According to SevenNet-0 (machine-learned potential), ordered Mg0.2Zn0.8O (space group R3m, #160) has an elastic constant C44 of 33.16 GPa, a Poisson's ratio (Hill average) of 0.361, a longitudinal speed of sound in a polycrystal of 6.016 km/s, a transverse speed of sound in a polycrystal of 2.804 km/s and an elastic Debye temperature of 406.2 K. According to PET-MAD-S 1.6 (machine-learned potential), BP2Sb (space group P3m1, #156) has an elastic constant C44 of 0.63 GPa. At the GFN1-xTB (tight binding) level, AlAs3Ga2 (space group I-4m2, #119) shows an elastic constant C44 of 37.09 GPa, a Poisson's ratio (Hill average) of 0.291, a Vickers hardness (empirical estimate) of 4.335 GPa, a longitudinal speed of sound in a polycrystal of 4.571 km/s, a transverse speed of sound in a polycrystal of 2.481 km/s and an elastic Debye temperature of 288.9 K. At the PET-OMat-S (machine-learned potential) level, Ga3Ta2 (space group P4/m, #83) shows an elastic constant C44 of 67.84 GPa. At the PET-OMat-S (machine-learned potential) level, Ag6Cl8Hg (space group Fm-3m, #225) shows an elastic constant C44 of 5.71 GPa. At the EAM (force field) level, Fe8Ni3Pt (space group P-3m1, #164) shows an elastic constant C44 of 37.78 GPa, a Poisson's ratio (Hill average) of 0.372, a longitudinal speed of sound in a polycrystal of 4.458 km/s, a transverse speed of sound in a polycrystal of 2.013 km/s and an elastic Debye temperature of 297.9 K. According to PET-OMat-S (machine-learned potential), Mn2Ni (space group I4/mmm, #139) (remark: not the ground state) has an elastic constant C44 of 88.80 GPa, a Poisson's ratio (Hill average) of 0.281, a longitudinal speed of sound in a polycrystal of 4.790 km/s, a transverse speed of sound in a polycrystal of 2.644 km/s and an elastic Debye temperature of 390.6 K. At the MACE-MPA-0 (machine-learned potential) level, ordered ZnTe0.5Se0.5 (space group P3m1, #156) shows an elastic constant C44 of 18.31 GPa, a Poisson's ratio (Hill average) of 0.306, a longitudinal speed of sound in a polycrystal of 3.841 km/s, a transverse speed of sound in a polycrystal of 2.029 km/s and an elastic Debye temperature of 225.7 K. At the SevenNet-0 (machine-learned potential) level, CuMo2Pt2 (space group I4mm, #107) shows an elastic constant C44 of 75.37 GPa. According to EAM (force field), Co3Fe2Pt3 (space group P-4m2, #115) has an elastic constant C44 of 88.68 GPa. According to MACE-MPA-0 (machine-learned potential), CoAgSn2 (space group P-3m1) has an elastic constant C44 of 39.03 GPa, a Poisson's ratio (Hill average) of 0.310, a longitudinal speed of sound in a polycrystal of 3.780 km/s, a transverse speed of sound in a polycrystal of 1.985 km/s and an elastic Debye temperature of 243.1 K. At the PET-OMAD-S (machine-learned potential) level, C2SiTa (space group P3m1, #156) shows an elastic constant C44 of 57.77 GPa, a Poisson's ratio (Hill average) of 0.308, a longitudinal speed of sound in a polycrystal of 6.383 km/s, a transverse speed of sound in a polycrystal of 3.361 km/s and an elastic Debye temperature of 486.1 K. According to PET-MAD-S 1.6 (machine-learned potential), ordered Sc0.5In0.5N (space group P4/mmm, #123) has an elastic constant C44 of 134.8 GPa, a Poisson's ratio (Hill average) of 0.235, a longitudinal speed of sound in a polycrystal of 7.456 km/s, a transverse speed of sound in a polycrystal of 4.386 km/s and an elastic Debye temperature of 632.5 K. According to PBE, N3NbTa2 (space group P-6, #174) has an elastic constant C44 of 179.8 GPa, a Poisson's ratio (Hill average) of 0.248, a longitudinal speed of sound in a polycrystal of 6.671 km/s, a transverse speed of sound in a polycrystal of 3.860 km/s and an elastic Debye temperature of 564.9 K. According to PET-MAD-S 1.6 (machine-learned potential), K2HgAs (space group P63/mmc) has an elastic constant C44 of 11.68 GPa. At the MACE-MPA-0 (machine-learned potential) level, BaGeO9Si3 (space group P-6c2, #188) shows an elastic constant C44 of 60.44 GPa, a Poisson's ratio (Hill average) of 0.275, a longitudinal speed of sound in a polycrystal of 7.252 km/s, a transverse speed of sound in a polycrystal of 4.037 km/s and an elastic Debye temperature of 564.1 K.